Formula & Space group & System & Method & Remark & Result & experiment \\
\hline
NbVO$_5$(001) slab & #129 & - & DFT-r2SCAN & - & VBM depth below vacuum 8.01 eV & - \\
KCuO$_2$ & #63 & temperature: 300 & DFT-HSE06 & - & κ$_L$,c (300 K, BTE, HSE06) 14.90 W m⁻¹ K⁻¹ & - \\
ScHf$_2$Ir$_2$PtSnBiTe & #8 & - & DFT-HSE06 & - & calculated smallest direct gap 0.80 eV & - \\
Sc$_2$IrO$_6$ & #136 & - & DFT-r2SCAN & without scattering by spins & lattice thermal conductivity along the a axis at room temperature from the Boltzmann transport equation with r2SCAN 13.25 W m⁻¹ K⁻¹; κ$_{ph}$(300 K) parallel to b from the Peierls–Boltzmann equation at the r²SCAN level 13.25 W m⁻¹ K⁻¹; phonon thermal conductivity along the c axis at room temperature from r2SCAN Boltzmann transport calculations 14.08 W m⁻¹ K⁻¹; average lattice thermal conductivity κ$_L$ at room temperature without isotope scattering (Boltzmann transport equation, r2SCAN) 13.55 W m⁻¹ K⁻¹; κ$_L$ along the highest-κ direction at room temperature (r2SCAN, BTE) 14.08 W m⁻¹ K⁻¹ & - \\
FeB$_2$ & #191 & - & DFT-r2SCAN & - & ΔH$_f$ 0.07 eV per atom & - \\
Ra2AuP & Fm-3m & temperature: 600, bands: hse06, carriers: electrons, doping: 19 & phonons at Γ and the response to a field (r²SCAN+rVV10) & - & AMSET input static dielectric constant ε$_0$ 27.9; effective energy of the polar optical phonons 24 meV & - \\
LiPaO3 & Cmcm & - & DFT-HSE06 & - & calculated smallest direct gap 4.49 eV & - \\
V$_2$MoH(001) slab & #119 & - & DFT-r2SCAN & - & workfunction 4.10 eV & - \\
Cu$_{15}$In$_4$CrS$_{20}$ & #82 & - & r²SCAN+rVV10 & - & mean atomic volume 18.6 Å³/atom & - \\
AlHfTe & #129 & - & r²SCAN+D4 & - & mean atomic volume 21.7 Å³/atom & - \\
skutterudite CoSb$_3$ & - & - & DFT-r2SCAN & - & crystallographic density D$_x$ 7.59 g/cc; formation energy ΔE$_{cp}$ relative to the most competing phases -74 meV/atom; cohesive energy 3.23 eV per atom & density = 7.64 g/cm³ (skutterudite) \\
Zr$_3$Sn$_5$O$_{16}$ & #65 & temperature: 300 & DFT-r2SCAN & - & κ$_L$ along the highest-κ direction at room temperature (r2SCAN, BTE) 36.47 W m⁻¹ K⁻¹; average lattice thermal conductivity κ$_L$ at room temperature without isotope scattering (Boltzmann transport equation, r2SCAN) 26.35 W m⁻¹ K⁻¹; Γ$_{4ph}$/Γ$_{total}$ of heat-carrying phonons at room temperature (r2SCAN, BTE) 3.8 %; mean free path above which phonons carry half of the heat at room temperature (Boltzmann transport, r²SCAN) 63.1 nm; lattice thermal conductivity along the a axis at room temperature from the Boltzmann transport equation with r2SCAN 20.52 W m⁻¹ K⁻¹; κ$_{ph}$(300 K) parallel to b from the Peierls–Boltzmann equation at the r²SCAN level 19.62 W m⁻¹ K⁻¹ & - \\
TeSe & #1 & - & r²SCAN+rVV10 & - & K$_0$ 23 GPa & - \\
RbTaTeO6 & Imma & - & DD-r²SCANH with spin-orbit coupling & - & calculated band gap 5.48 eV & - \\
GeAs$_2$Te$_4$ & #166 & - & r²SCAN+rVV10 & - & K$_0$ 40 GPa & - \\
Sc$_2$PdAu$_3$ & #99 & - & DFT-r2SCAN & - & crystallographic density D$_x$ 12.14 g/cc; formation energy ΔE$_{cp}$ relative to the most competing phases 7 meV/atom; cohesive energy 4.61 eV per atom; density of states at the Fermi level 0.43 per eV per atom & - \\
MnSi$_4$Te$_2$ & #164 & - & r²SCAN+rVV10 & - & ΔH$_f$ -0.09 eV per atom & - \\
Y$_3$N$_2$F$_2$ & #166 & - & r²SCAN+D4 & - & mean atomic volume 14.1 Å³/atom & - \\
Ag$_4$CdSi$_2$Te$_7$ & #5 & temperature: 600, bands: hse06, carriers: holes, doping: 19 & strained cells' stresses (r²SCAN) & - & longitudinal (P-wave) modulus fed into AMSET 63 GPa & - \\
AgC$_4$N$_3$ & #46 & - & DD-r²SCANH with spin-orbit coupling & - & calculated band gap 5.97 eV & - \\
Ba$_4$Sr$_7$GaSb$_9$ & #45 & - & r²SCAN+rVV10 & - & crystallographic density D$_x$ 5.07 g/cc; formation energy ΔE$_{cp}$ relative to the most competing phases 40 meV/atom; cohesive energy 3.61 eV per atom & - \\
CoGa$_4$N$_5$ & #156 & - & DFT-PBEsol & - & modulus of rigidity (G) 96 GPa; Young's modulus 248 GPa & - \\
In$_2$SiCl$_6$ & #225 & - & r²SCAN+rVV10 & - & modulus of rigidity (G) 11 GPa; Young's modulus 29 GPa & - \\
Nb12SnGe3 & Fm-3 & - & DFT-r2SCAN & - & modulus of rigidity (G) 57 GPa; Young's modulus 154 GPa & - \\